1. SF6 adsorbed on amorphous SiO2 functionalized with Si-CH3 groups at 4.1 per nm², coverage 0.69 per nm², intact: r²SCAN+rVV10 in VASP (remark: not checked against measurements; one small patch, and a learned potential made the glass) ΔE_ads (negative means binding) -0.39 eV